DFT results

| Crystal | Case | Method | Remark | Result |
|---|---|---|---|---|
| (100)-oriented Si0.5Ge0.5 with a 2×1 surface whose dimer atoms each carry one H | etch step (*Ge)(*GeH)(*Si)SiH + F2(g) → (*Ge)(*GeH)SiHF + *SiF (F2 breaking the Si-Si back bond), Si site with initial bond lengths Si–H 1.49 Å, Si–Si 2.36 Å, Si–Ge 2.40 and 2.45 Å, cleavage of the 2.36 Å bond, 1.22 nm² surface cell | r2SCAN+rVV10 | its k-points omit Γ, so the gap may be too wide; one random arrangement of the alloy | highest occupied orbital energy of the initial slab on the absolute vacuum scale -5.06 eV; E_LUMO − E_vac of the slab before reaction -3.38 eV; position of the slab's highest occupied electronic level after the step and loss of any gaseous product (vacuum level set to zero) -5.32 eV; lowest unoccupied orbital energy ε_LUMO of the slab relative to E_vac (post-step, any volatile product removed) -3.57 eV |
| SiC (4H polytype, (0001) surface, each top Si singly H-terminated) | etch step (*C)3Si• + CH3F(g) → (*C)3SiF + CH3(g) (the dangling bond taking F from CH3F), 0.98 nm² slab model | r2SCAN+rVV10 | on the hexagonally stacked one of this polytype's two terraces | position of the slab's highest occupied electronic level after the step and loss of any gaseous product (vacuum level set to zero) -6.31 eV; lowest unoccupied orbital energy ε_LUMO of the slab relative to E_vac (post-step, any volatile product removed) -3.49 eV; post-reaction outward dipole of the simulation cell minus that of the pre-reaction surface (any gas-phase product excluded) -0.10 e Å |
| fluorinated α-Al2O3(1-102), with 8.2 terminal F and 8.2 bridging F per nm² | etch step *AlF + *O + HF(g) + HF(g) → *AlF-F + *O-H + HF(g), where F is shared with Al (HF splitting its H-F bond over AlF and O, with a second HF as the proton's relay), at a site with one Al that starts bonded to O at 1.83, O at 1.85, O at 1.88, O at 1.94, O at 2.00 and F at 1.93 Å, 1.22 nm² cell | r2SCAN+rVV10 | the surface is metastable, as it has a lower form | highest occupied orbital energy of the initial slab on the absolute vacuum scale -11.29 eV; E_LUMO − E_vac of the slab before reaction -5.05 eV |
| β-Si3N4(0001) functionalized with 6.0 NH2 and 6.0 NH per square nanometer | reaction Ga-N-H* + TiCl4 → Ga-N-TiCl3* + HCl (next cycle's ligand exchange; following N-H* + GaMe3 → N-GaMe2* + CH4 and then N-GaMe2* + NH3 → N-GaMe(NH2)* + CH4 and then N-GaMe(NH2)* + NH3 → N-Ga(NH2)2* + CH4; the grafted Ga is bonded to one N and one NH2 of the surface), lateral cell size 1.50 nm² | r2SCAN+rVV10 | - | top of the slab's occupied states referenced to vacuum before the step -4.49 eV; vacuum-referenced LUMO level of the slab prior to the reaction -0.75 eV; ε_HOMO of the product slab relative to the vacuum level after removal of any volatile product -5.72 eV; lowest unoccupied orbital energy of the slab on the vacuum scale after the step, once any gaseous product has left -3.43 eV |
| clean AlN(11-20) surface | neutral Sb atom on N's site, lateral cell size 1.07 nm² | r2SCAN+rVV10 | includes a rearrangement of the surface; its k-points omit Γ, so the gap may be too wide | slab HOMO w.r.t. the vacuum level, Sb in the top atomic plane -5.72 eV; LUMO of the slab with Sb in the top atomic layer vs. vacuum -2.56 eV; highest occupied state of the slab with Sb in the second atomic layer, with respect to vacuum -4.75 eV; LUMO level of the slab with Sb one layer below the top atomic layer (vacuum level = 0) -2.55 eV |
| clean InP(110) surface | reaction PH2C(CH3)3(g) → PHC(CH3)3* + H* (dissociative adsorption; PHC(CH3)3 goes to the In atom and H to the P atom) at two top atoms that face each other across a trough (bare In and bare P), lateral cell size 1.47 nm² | r2SCAN+rVV10 | its k-points omit Γ, so the gap may be too wide | top of the slab's occupied states referenced to vacuum before the step -5.61 eV; vacuum-referenced LUMO level of the slab prior to the reaction -3.66 eV |
| iodine-passivated Ge(100)-2×1 surface with one iodine atom on each dimer atom | etch step (*Ge)2(*GeI)GeI + HCl(g) → (*Ge)2GeICl + *GeHI (HCl breaking the Ge-Ge dimer bond), 1.28 nm² slab model | r2SCAN+rVV10 | its k-points omit Γ, so the gap may be too wide | highest occupied orbital energy of the initial slab on the absolute vacuum scale -5.55 eV; E_LUMO − E_vac of the slab before reaction -4.42 eV |
| unpassivated In0.5Ga0.5As(110) surface | etch step *Ga + *AsH2 + HF(g) → *Ga-F + AsH3(g) (HF turning AsH2 into AsH3, with its F going to Ga; once the site has reacted with 2 HF), 1.46 nm² slab model | r2SCAN+rVV10 | its k-points omit Γ, so the gap may be too wide; the alloy is an ordered stand-in | highest occupied orbital energy of the initial slab on the absolute vacuum scale -5.40 eV; E_LUMO − E_vac of the slab before reaction -3.71 eV; position of the slab's highest occupied electronic level after the step and loss of any gaseous product (vacuum level set to zero) -5.76 eV; lowest unoccupied orbital energy ε_LUMO of the slab relative to E_vac (post-step, any volatile product removed) -4.12 eV |
| pristine bixbyite Y2O3(111) | etch step *OH + *OH → *O + H2O(g) (H2O forming from OH and a neighbouring OH; once the site has reacted with 2 HCl), 1.94 nm² slab model | r2SCAN+rVV10 | the initial surface may have a lower form | highest occupied orbital energy of the initial slab on the absolute vacuum scale -5.82 eV; E_LUMO − E_vac of the slab before reaction -2.30 eV |
| SiO2(101) (α-cristobalite, 4.9 single silanols/nm²) | reaction O-SiH(OH)2* + H2O → O-Si(OH)3* + H2 (co-reactant's ligand exchange; following O-H* + SiH(NMe2)3 → O-SiH(NMe2)2* + HNMe2 and then O-SiH(NMe2)2* + H2O → O-SiH(NMe2)(OH)* + HNMe2 and then O-SiH(NMe2)(OH)* + H2O → O-SiH(OH)2* + HNMe2; the grafted Si is bonded to one O of the surface), lateral cell size 1.63 nm² | r2SCAN+rVV10 | - | top of the slab's occupied states referenced to vacuum before the step -8.21 eV; vacuum-referenced LUMO level of the slab prior to the reaction -1.48 eV; change in the supercell dipole moment along the outward surface normal from the pre-reaction surface to the TS -0.13 e Å |